Computed values

a-InGaZnO (In:Ga:Zn = 1:3:6), Zn atom (neighbours O at 2.01, 2.02, 2.04 and 2.07 Å; H at 1.69 Å; nearest metal Ga at 2.76 Å; 1.69 Å from the defect) at interstitial H (charge -1; as H on metal; nearest metals Zn at 1.7 Å, Ga at 1.7 Å, Zn at 2.5 Å, Zn at 2.9 Å and Zn at 3.1 Å) by LAK ΔSCF on r2SCAN geometries (remark: not checked against measurements; a learned potential made the glass; usually not the lowest form at this charge; without the cell's charged background, about 0.2 eV higher per unit of positive charge) => Zn 2p core-level binding energy shift relative to the Zn average in the defect-free film -0.30 eV
amorphous Ga-Zn oxide (Ga:Zn = 1:2), Zn atom (with a share of the trapped electrons; neighbours O at 1.90 and 2.13 Å; nearest metal Zn at 2.38 Å; 1.71 Å from the defect) at an O vacancy with one H 4.0 Å away (charge -1; as H on metal; the missing O was bonded to 1 Ga and 2 Zn; the metals nearest to the vacant site are Zn at 1.4 Å, Zn at 1.7 Å, Ga at 2.1 Å, Ga at 3.1 Å and Zn at 3.2 Å) by r2SCAN ΔSCF (remark: not checked against measurements; a learned potential made the glass; metals trap two of the electrons, and in HSE06 such forms are almost never as stable as charge +1; without the cell's charged background, about 0.2 eV higher per unit of positive charge) => Zn 2p core-level binding energy shift relative to the Zn average in the defect-free film 0.05 eV
a-InGaZnO (In:Ga:Zn = 4:1:1), metal with a share of the trapped electrons at interstitial H (charge -1; with two electrons trapped on metals) by HSE06 ΔSCF on r2SCAN geometries (remark: not checked against measurements; a learned potential made the glass; without the cell's charged background, about 0.2 eV higher per unit of positive charge; most sites may ionize in a larger cell; some sites include a lasting rearrangement of the glass; most sites are probably less stable than at charge +1) => mean Zn 2p core-level binding-energy shift over 4 Zn sites (relative to the Zn mean in the defect-free film) -0.31 eV, minimum Zn 2p core-level binding-energy shift over 4 Zn sites (relative to the Zn mean in the defect-free film) -0.51 eV, Zn 2p binding energy minus its mean over Zn atoms in the defect-free film, highest of 4 sites where the atom in question is Zn -0.11 eV
amorphous In-Zn oxide (In:Zn = 1:2), Zn atom (neighbours O at 1.98, 1.99 and 2.01 Å; H at 1.76 Å; nearest metal Zn at 2.96 Å; 1.76 Å from the defect) at an O vacancy holding two H (charge +2; as one H on metal and a hydroxyl; the missing O was bonded to 1 In and 3 Zn; nearest metals Zn at 1.9 Å, Zn at 2.0 Å, In at 2.2 Å, Zn at 2.2 Å and Zn at 2.8 Å) by LAK ΔSCF on r2SCAN geometries (remark: not checked against measurements; a learned potential made the glass; without the cell's charged background, about 0.2 eV higher per unit of positive charge) => Zn 2p core-level binding energy shift relative to the Zn average in the defect-free film 0.61 eV
a-InGaZnO (In:Ga:Zn = 3:2:1), Zn atom (neighbours O at 1.94, 2.00 and 2.09 Å; H at 1.53 Å; nearest metal Ga at 3.02 Å; 1.53 Å from the defect) at an O vacancy holding two H (charge 0; as two H on metals; the missing O was bonded to 1 In, 1 Ga and 1 Zn; nearest metals Ga at 1.8 Å, Zn at 1.9 Å, In at 2.2 Å, Ga at 3.2 Å and Ga at 3.5 Å) by r2SCAN ΔSCF (remark: not checked against measurements; a learned potential made the glass) => Zn 2p core-level binding energy shift relative to the Zn average in the defect-free film 0.15 eV